AlN in P6_3mc, no. 186, cleavage through a sheet of interstitial Ni in the (10-10) plane, B4 structure, planar density of nickel atoms 1.62/nm², equivalent to 1 in 4 primitive cells of the plane, zero net cell charge, atomic layers 1.79 Å apart at the cleavage plane, each half ending in Al and N by DFT-r2SCAN => rigid separation energy (at a rigid opening of 0.25 Å) 0.497 J/m², rigid separation energy (at a rigid opening of 0.45 Å) 1.224 J/m², rigid separation energy (at a rigid opening of 0.65 Å) 1.986 J/m², rigid separation energy (at a rigid opening of 0.9 Å) 2.845 J/m², rigid separation energy (at a rigid opening of 1.4 Å) 4.088 J/m², rigid separation energy (at a rigid opening of 2.2 Å) 5.023 J/m²
GaN in P6_3mc, no. 186, cleavage through a sheet of interstitial Cu in the (10-10) plane, B4 structure, planar density of copper atoms 1.51/nm², equivalent to 1 in 4 primitive cells of the plane, zero net cell charge, atomic layers 1.84 Å apart at the cleavage plane, each half ending in Ga and N by DFT-r2SCAN => rigid separation energy (at a rigid opening of 0.25 Å) 0.425 J/m², rigid separation energy (at a rigid opening of 0.45 Å) 1.018 J/m², rigid separation energy (at a rigid opening of 0.65 Å) 1.618 J/m², rigid separation energy (at a rigid opening of 0.9 Å) 2.262 J/m², rigid separation energy (at a rigid opening of 1.4 Å) 3.099 J/m², rigid separation energy (at a rigid opening of 2.2 Å) 3.642 J/m²
KTaO3 in Pm-3m, no. 221, cleavage on the (100) plane, cubic perovskite, d = 2.00 Å between the separated layers, one face terminated by K and O, the other by Ta and O by DFT-r2SCAN => rigid separation energy (at a rigid opening of 0.15 Å) 0.160 J/m², rigid separation energy (at a rigid opening of 0.3 Å) 0.511 J/m², rigid separation energy (at a rigid opening of 0.45 Å) 0.928 J/m², rigid separation energy (at a rigid opening of 0.6 Å) 1.349 J/m², rigid separation energy (at a rigid opening of 0.8 Å) 1.866 J/m², rigid separation energy (at a rigid opening of 1.05 Å) 2.412 J/m²
TaN in P-6m2, no. 187, cleavage through a sheet of F on N sites in the (10-10) plane, WC-type, 1/4 F per primitive surface cell (2.95 per nm²), neutral, cleavage plane between layers spaced 1.70 Å, one side N-terminated, the other Ta-terminated by DFT-r2SCAN (remark: r2SCAN probably overstates the clean faces' magnetism) => rigid separation energy (at a rigid opening of 2.2 Å) 4.142 J/m², rigid separation energy (rigidly separated, far apart) 4.255 J/m²
ZrSi2 in Cmcm, no. 63, cleavage on the (001) plane, C49-type, c < a < b, cut at a 1.83 Å plane spacing, both faces terminated by Zr and Si together by DFT-r2SCAN => rigid separation energy (at a rigid opening of 0.15 Å) 0.119 J/m², rigid separation energy (at a rigid opening of 0.3 Å) 0.419 J/m², rigid separation energy (at a rigid opening of 0.45 Å) 0.827 J/m², rigid separation energy (at a rigid opening of 0.55 Å) 1.127 J/m², rigid separation energy (at a rigid opening of 0.6 Å) 1.278 J/m², rigid separation energy (at a rigid opening of 0.8 Å) 1.838 J/m²
V in Im-3m, no. 229, cleavage on the (100) plane, split where the atomic layer spacing is 1.49 Å by DFT-r2SCAN (remark: r2SCAN probably overstates the clean faces' magnetism) => rigid separation energy (at a rigid opening of 0.15 Å) 0.111 J/m², rigid separation energy (at a rigid opening of 0.3 Å) 0.398 J/m², rigid separation energy (at a rigid opening of 0.45 Å) 0.753 J/m², rigid separation energy (at a rigid opening of 0.6 Å) 1.144 J/m², rigid separation energy (at a rigid opening of 0.8 Å) 1.666 J/m², rigid separation energy (at a rigid opening of 0.84 Å) 1.771 J/m²
AlP in F-43m, cleavage on the (111) plane, cut between atomic planes 2.37 Å apart, with Al outermost on one side and P on the other by DFT-r2SCAN => rigid separation energy (at a rigid opening of 1.05 Å) 1.892 J/m², rigid separation energy (at a rigid opening of 1.4 Å) 2.507 J/m², rigid separation energy (at a rigid opening of 1.9 Å) 3.077 J/m², rigid separation energy (at a rigid opening of 2.6 Å) 3.458 J/m², rigid separation energy (at a rigid opening of 3.6 Å) 3.644 J/m²